Computed values

Within r2SCAN, the (100) facet of Pt<sub>14</sub>CuGe (P4/mmm) is found to have a surface energy of 1.81 J/m².
Within r2SCAN, the (11-1) facet of ordered Hf<sub>0.5</sub>Zr<sub>0.5</sub>O<sub>2</sub> (P-1) is found to have a surface energy of 1.41 J/m².
Hf<sub>3</sub>BO<sub>3</sub> (Pm-3m) was studied in a learned potential, on a structure that the potential relaxed and DFT didn't, where its volume by a learned potential, on a structure that it relaxed and DFT didn't equals 12.82 Å³ per atom, its formation energy by a learned potential, on a structure that it relaxed and DFT didn't equals -2.582 eV per atom and its energy above rivals by a learned potential, on a structure that it relaxed and DFT didn't equals 170 meV per atom.
Within r2SCAN, the (010) facet of InGa<sub>3</sub>Sb<sub>3</sub>As (Pmn2<sub>1</sub>) is found to have a surface energy of 0.46 J/m².
Within r2SCAN, MgZr2TiC2N2 (R-3m) is found to have a formation energy of -1.24 eV per atom.
SrBi<sub>3</sub> (Pm-3m) was studied in r2SCAN, where its density equals 9.20 g/cm³, its energy above competing phases equals 55 meV/atom, its cohesive energy equals 2.64 eV/atom and its states at Fermi level equals 0.44 per eV per atom.
KLa3B24 (Im-3m) was studied in r2SCAN, where its shear modulus equals 133 GPa and its Young's modulus equals 316 GPa.
UMnPt6 (P4/mmm) was studied in r2SCAN, where its density equals 18.52 g/cm³, its energy above competing phases equals 8 meV/atom, its cohesive energy equals 6.04 eV/atom and its states at Fermi level equals 0.86 per eV per atom.
Ge<sub>2</sub>Si<sub>13</sub> (P2<sub>1</sub>/m) was studied in the study of doping limits (r2SCAN, against HSE06's band edges), where its p-type doping limit above the valence-band top equals -0.78 eV and its n-type doping limit below the conduction-band bottom equals -0.89 eV.
Ca<sub>2</sub>CuGa<sub>3</sub>P<sub>4</sub> (R3m) was studied in r2SCAN, where its formation energy equals -0.79 eV per atom.
The (101) facet of MnNi<sub>2</sub>CdSb<sub>2</sub> (I-42d) (same orientation, cut at a different position) was studied in r2SCAN, where its surface energy equals 1.14 J/m².
Within r2SCAN+U, Pb<sub>5</sub>V<sub>3</sub>O<sub>12</sub>F (P-1) (spin-restricted) is found to have a formation energy of -2.06 eV per atom.
Y<sub>4</sub>MgSi<sub>3</sub> (I4/mcm) was studied in r2SCAN, where its formation energy equals -0.74 eV per atom.
Within r2SCAN+rVV10, Sc<sub>7</sub>PbB<sub>12</sub>Bi (P3m1) is found to have a volume of 12.3 Å³ per atom.
KBa3Sn2TaO10 (I4mm) was studied in HSE06, where its calculated band gap equals 3.19 eV.
Within r2SCAN, the (0001) facet of Ti<sub>3</sub>C (P-6m2) is found to have a surface energy of 2.03 J/m².
The (10-10) facet of ordered Ge<sub>0.25</sub>Si<sub>0.75</sub>C (P6<sub>3</sub>mc) was studied in r2SCAN+rVV10, where its ionization energy equals 5.58 eV.
manganese tungstate (MnWO₄) (No. 63) was studied in r2SCAN+U, where its magnetic moment equals 0.00 μB per atom.
Within r2SCAN, KSc<sub>3</sub>O<sub>5</sub> (Pnma) is found to have a magnetic moment of 0.00 μB per atom.
Within r2SCAN+rVV10, the (110) surface of AsPO5 (C2/c) is found to have an ionization energy of 9.63 eV.
C on N's site in Zn3Ga6AlGe3N13 (P63) was studied in r2SCAN, against HSE06's band edges, where its defect's donor level, below the conduction-band bottom equals 2.81 eV, its dopant acceptor level above the valence-band top equals 1.01 eV and its defect's deepest level, from the nearer band edge equals 1.01 eV.
Within r2SCAN, Ca2Ir2In (Immm) is found to have a formation energy of -0.55 eV per atom.
The (10-14) surface of ScTiN2 (R-3m) (slab: large) was studied in r2SCAN, where its adsorption energy of H by r2SCAN equals 0.42 eV.
Within r2SCAN+rVV10, LiMgTeBr (Pca2<sub>1</sub>) is found to have a shear modulus of 8 GPa and a Young's modulus of 23 GPa.